First-principles data

YNi$_4$Zn$_8$ [#139] was studied in r2SCAN, where its EFG V$_{zz}$ (Y) equals 6.51 ×10²¹ V/m², its asymmetry parameter of the electric field gradient at Y equals 0.00, its EFG V$_{zz}$ (Ni) equals -2.79 ×10²¹ V/m², its asymmetry parameter of the electric field gradient at Ni equals 0.23, its abs(C$_Q$) for Ni equals 10.9 MHz and its position of the highest-frequency peak in the nickel NQR spectrum equals 5.51 MHz. C$_6$H$_4$CuN$_5$ [#2] was studied in r2SCAN+rVV10, where its EFG V$_{zz}$ (Cu) equals 3.92 ×10²¹ V/m², its asymmetry parameter of the electric field gradient at Cu equals 0.67, its abs(C$_Q$) for Cu equals 20.8 MHz and its position of the highest-frequency peak in the copper NQR spectrum equals 11.2 MHz. Ni4S [P-421c] was studied in r2SCAN, where its EFG V$_{zz}$ (Ni) equals 4.87 ×10²¹ V/m², its asymmetry parameter of the electric field gradient at Ni equals 0.15, its abs(C$_Q$) for Ni equals 19.1 MHz, its position of the highest-frequency peak in the nickel NQR spectrum equals 9.57 MHz, its EFG V$_{zz}$ (S) equals 1.01 ×10²¹ V/m² and its asymmetry parameter of the electric field gradient at S equals 0.00. Within r2SCAN+rVV10, AgScTe$_2$ [#113] is found to have an EFG V$_{zz}$ (Ag) of 4.62 ×10²¹ V/m², an asymmetry parameter of the electric field gradient at Ag of 0.00, an EFG V$_{zz}$ (Sc) of -0.27 ×10²¹ V/m², an asymmetry parameter of the electric field gradient at Sc of 0.50, an abs(C$_Q$) for Sc of 1.44 MHz and a position of the highest-frequency peak in the scandium NQR spectrum of 0.300 MHz. LaAuZnP$_2$ [#156] was studied in r2SCAN, where its EFG V$_{zz}$ (La) equals 1.40 ×10²¹ V/m², its asymmetry parameter of the electric field gradient at La equals 0.00, its abs(C$_Q$) for La equals 6.99 MHz, its position of the highest-frequency peak in the lanthanum NQR spectrum equals 1.50 MHz, its EFG V$_{zz}$ (Zn) equals -0.87 ×10²¹ V/m² and its asymmetry parameter of the electric field gradient at Zn equals 0.00. Y5Co2Te2 [Cmcm] was studied in r2SCAN+rVV10, where its EFG V$_{zz}$ (Te) equals 4.87 ×10²¹ V/m² and its asymmetry parameter of the electric field gradient at Te equals 0.63. Within r2SCAN, BaZnSnF$_6$ [#143] is found to have an EFG V$_{zz}$ (Ba) of -6.40 ×10²¹ V/m², an asymmetry parameter of the electric field gradient at Ba of 0.00, an abs(C$_Q$) for Ba of 36.5 MHz, a position of the highest-frequency peak in the barium NQR spectrum of 18.2 MHz, an EFG V$_{zz}$ (Zn) of 4.95 ×10²¹ V/m² and an asymmetry parameter of the electric field gradient at Zn of 0.00. Cu$_3$AsS$_4$ [#215] was studied in r2SCAN, where its EFG V$_{zz}$ (Cu) equals 4.13 ×10²¹ V/m², its asymmetry parameter of the electric field gradient at Cu equals 0.00, its abs(C$_Q$) for Cu equals 22.0 MHz, its position of the highest-frequency peak in the copper NQR spectrum equals 11.0 MHz, its EFG V$_{zz}$ (As) equals 0.00 ×10²¹ V/m² and its EFG V$_{zz}$ (S) equals 18.4 ×10²¹ V/m². RbAgRe$_2$O$_8$ [#12] was studied in r2SCAN, where its EFG V$_{zz}$ (Rb) equals -4.74 ×10²¹ V/m², its asymmetry parameter of the electric field gradient at Rb equals 0.76, its abs(C$_Q$) for Rb equals 15.3 MHz, its position of the highest-frequency peak in the rubidium NQR spectrum equals 8.36 MHz, its EFG V$_{zz}$ (Ag) equals -7.38 ×10²¹ V/m² and its asymmetry parameter of the electric field gradient at Ag equals 0.95. Within r2SCAN, ScTiRuO6 [P-31c] is found to have an EFG V$_{zz}$ (Sc) of -0.50 ×10²¹ V/m², an asymmetry parameter of the electric field gradient at Sc of 0.09, an abs(C$_Q$) for Sc of 2.67 MHz, a position of the highest-frequency peak in the scandium NQR spectrum of 0.572 MHz, an EFG V$_{zz}$ (Ti) of 1.19 ×10²¹ V/m² and an asymmetry parameter of the electric field gradient at Ti of 0.04. RbSnICl$_2$ [#11] was studied in r2SCAN+rVV10, where its EFG V$_{zz}$ (Rb) equals 1.18 ×10²¹ V/m², its asymmetry parameter of the electric field gradient at Rb equals 0.50, its abs(C$_Q$) for Rb equals 3.82 MHz, its position of the highest-frequency peak in the rubidium NQR spectrum equals 1.99 MHz, its EFG V$_{zz}$ (Sn) equals -15.2 ×10²¹ V/m² and its asymmetry parameter of the electric field gradient at Sn equals 0.14. Mn$_2$CoIr$_9$ [#123] was studied in r2SCAN, where its EFG V$_{zz}$ (Mn) equals -1.14 ×10²¹ V/m², its asymmetry parameter of the electric field gradient at Mn equals 0.00, its abs(C$_Q$) for Mn equals 9.07 MHz, its position of the highest-frequency peak in the manganese NQR spectrum equals 2.72 MHz, its EFG V$_{zz}$ (Co) equals -1.42 ×10²¹ V/m² and its asymmetry parameter of the electric field gradient at Co equals 0.00. Within r2SCAN, Ca$_2$ScPt$_7$As$_3$ [#119] is found to have an EFG V$_{zz}$ (Ca) of 1.02 ×10²¹ V/m², an asymmetry parameter of the electric field gradient at Ca of 0.76, an abs(C$_Q$) for Ca of 1.00 MHz, a position of the highest-frequency peak in the calcium NQR spectrum of 0.201 MHz, an EFG V$_{zz}$ (Sc) of -0.23 ×10²¹ V/m² and an asymmetry parameter of the electric field gradient at Sc of 0.00. Within r2SCAN, CsV2O4(IO3)3 [Ima2] is found to have an EFG V$_{zz}$ (Cs) of 5.28 ×10²¹ V/m², an asymmetry parameter of the electric field gradient at Cs of 0.19, an abs(C$_Q$) for Cs of 0.438 MHz, a position of the highest-frequency peak in the cesium NQR spectrum of 0.094 MHz, an EFG V$_{zz}$ (V) of 7.10 ×10²¹ V/m² and an asymmetry parameter of the electric field gradient at V of 0.92. VW$_2$B$_4$ [#71] was studied in r2SCAN, where its EFG V$_{zz}$ (V) equals 1.47 ×10²¹ V/m², its asymmetry parameter of the electric field gradient at V equals 0.12, its abs(C$_Q$) for V equals 1.85 MHz, its position of the highest-frequency peak in the vanadium NQR spectrum equals 0.396 MHz, its EFG V$_{zz}$ (W) equals -5.39 ×10²¹ V/m² and its asymmetry parameter of the electric field gradient at W equals 0.79. CuInTiTe$_3$ [#11] was studied in r2SCAN+rVV10, where its EFG V$_{zz}$ (Cu) equals 1.46 ×10²¹ V/m², its asymmetry parameter of the electric field gradient at Cu equals 0.20, its abs(C$_Q$) for Cu equals 7.75 MHz, its position of the highest-frequency peak in the copper NQR spectrum equals 3.90 MHz, its EFG V$_{zz}$ (In) equals 5.12 ×10²¹ V/m² and its asymmetry parameter of the electric field gradient at In equals 0.44.